Computed values

CaCu9Al4 (I4/mcm)
functional: r2SCAN meta-GGA
density of states at the Fermi level: 0.41 per eV per atom

Hf2CuGa2 (C2/m)
functional: r2SCAN meta-GGA
density of states at the Fermi level: 0.34 per eV per atom

Sc5GaAl4 (P4/mmm)
functional: r2SCAN meta-GGA
density of states at the Fermi level: 0.40 per eV per atom

LaCu2SnN (Cmcm)
functional: r2SCAN meta-GGA
density of states at the Fermi level: 0.26 per eV per atom

La3CuZn2 (Cmmm)
functional: r2SCAN meta-GGA
density of states at the Fermi level: 0.89 per eV per atom

La2Ir3PdAs4 (P-4m2)
functional: r2SCAN meta-GGA
density of states at the Fermi level: 0.50 per eV per atom

MnCu5Al6 (Immm)
functional: r2SCAN meta-GGA
density of states at the Fermi level: 0.22 per eV per atom

Sc3MgO (Cm)
functional: r2SCAN meta-GGA
density of states at the Fermi level: 0.63 per eV per atom

ScNi4In (F-43m)
functional: r2SCAN meta-GGA
density of states at the Fermi level: 0.74 per eV per atom

YMg3Co (P2_1/m)
functional: r2SCAN meta-GGA
density of states at the Fermi level: 0.56 per eV per atom

Mg2Hf3Zr2 (Cmmm)
functional: r2SCAN meta-GGA
density of states at the Fermi level: 0.84 per eV per atom

BaSr2Au (R3m)
functional: r2SCAN meta-GGA
density of states at the Fermi level: 0.12 per eV per atom

CaFe2Al3 (Cmcm)
functional: r2SCAN meta-GGA
density of states at the Fermi level: 0.42 per eV per atom

Rb3NpV2Se6 (C2/m)
functional: r2SCAN+rVV10
density of states at the Fermi level: 0.58 per eV per atom

La3Pd8Cu (R3m)
functional: r2SCAN meta-GGA
density of states at the Fermi level: 0.33 per eV per atom

Pd5Au5Al2 (C2/m)
functional: r2SCAN meta-GGA
density of states at the Fermi level: 0.33 per eV per atom

BaAu12Al6 (R-3m)
functional: r2SCAN meta-GGA
density of states at the Fermi level: 0.27 per eV per atom

Ta2CSb2 (R-3m)
functional: r2SCAN+rVV10
density of states at the Fermi level: 0.42 per eV per atom

SrMg2Sn (P4/nmm)
functional: r2SCAN meta-GGA
density of states at the Fermi level: 0.20 per eV per atom

PtAlCrO6 (P42nm)
functional: r2SCAN meta-GGA
density of states at the Fermi level: 0.089 per eV per atom

Mg2CuAu4 (I4/mmm)
functional: r2SCAN meta-GGA
density of states at the Fermi level: 0.27 per eV per atom

RbTl4F12 (Im-3m)
functional: r2SCAN meta-GGA
density of states at the Fermi level: 0.066 per eV per atom

La2Ni3 (Immm)
functional: r2SCAN meta-GGA
density of states at the Fermi level: 0.53 per eV per atom

Ag4Ga2Al3 (P3m1)
functional: r2SCAN meta-GGA
density of states at the Fermi level: 0.31 per eV per atom

Co4Si (I4/m)
functional: r2SCAN meta-GGA
density of states at the Fermi level: 0.68 per eV per atom

Cr3RuN (Pm-3m)
functional: r2SCAN meta-GGA
density of states at the Fermi level: 0.93 per eV per atom

Ca6PdZn5 (Cmmm)
functional: r2SCAN meta-GGA
density of states at the Fermi level: 0.67 per eV per atom

brownmillerite Ca2MnGaO5 (Pnma)
functional: r2SCAN+U
density of states at the Fermi level: 0.056 per eV per atom

Y5Bi4Se (I4/m)
functional: r2SCAN+rVV10
density of states at the Fermi level: 0.23 per eV per atom

LaMnRuSi2 (I-4m2)
functional: r2SCAN meta-GGA
density of states at the Fermi level: 0.29 per eV per atom

In3Zr3TiS8 (R-3m)
functional: r2SCAN meta-GGA
density of states at the Fermi level: 0.47 per eV per atom

Cr3Si-type V3As
functional: r2SCAN meta-GGA
density of states at the Fermi level: 0.40 per eV per atom